DFT results

Rb2Zn2AsP (P-6m2), C on P's site
functional: hybrid DFT (HSE06)
remark: further charges may be stable
acceptor level (0/-) above Ev: 0.15 eV
acceptor level (0/-) below Ec: 1.03 eV

cubic bismuth orthosilicate (110) deposited on rhombohedral iridium trifluoride (10-14)
functional: r2SCAN+rVV10
W_sep: 1.85 J m-2

K2Te2O5 (potassium ditellurite) (#14)
functional: DFT (r2SCAN)
polaron mass for electrons: 5.3 m_0

CrGa2Rh4Zn (#123)
functional: r2SCAN with spin–orbit coupling
magnetocrystalline anisotropy constant: 0.30 MJ/m³
magnetic anisotropy energy (MAE): 0.20 meV per magnetic atom